First-principles data

formula  symmetry  theory  remark  energy of formation [eV per atom]
Zr4WGe3  I4/mcm  vdW-DF3-opt1  -  -0.72
Mg2MnN3  P-1, no. 2  DFT-r2SCAN  doubtful: it includes the strain energy of another functional's geometry  -0.66
YGeTaO6  P312, no. 149  DFT-r2SCAN  -  -2.96
Zr4PtIn2Ga  I4/mmm, no. 139  PET-MAD-S 1.6 (machine-learned potential)  -  -0.56
RbCd4P2Sb  R-3m  DFT-r2SCAN  -  -0.28
Ta2MnIn  P4/mmm  RPA@PBEsol  doubtful: it includes the strain energy of another functional's geometry  0.01
TlRbLi2Te2  P4mm, no. 99  DFT-PBEsol  -  -0.84
HfSnS2Se2  Cm, no. 8  SCAN+rVV10  doubtful: it includes the strain energy of another functional's geometry  -0.96
Au3Ge  Pm-3m, no. 221  PET-OMat-S (machine-learned potential)  -  0.08
SrCaAu2Al2  P-3m1, no. 164  OFR2  -  -0.63
ZnSnO3  R32, no. 155  AM05  doubtful: it includes the strain energy of another functional's geometry  -1.48
TaW2Mo8  C2/m  DFT-r2SCAN  -  -0.06
YSc2SnC  P4/mmm  LAK  doubtful: it includes the strain energy of another functional's geometry  -0.74
Mg3Cd5S8  R3m, no. 160  MACE-MPA-0 (machine-learned potential)  -  -0.93
Hf2V3Co  R-3m, no. 166  SCAN+rVV10  doubtful: it includes the strain energy of another functional's geometry  -0.18
Sc6In2N  Fm-3m, no. 225  PET-OMat-S (machine-learned potential)  -  -0.75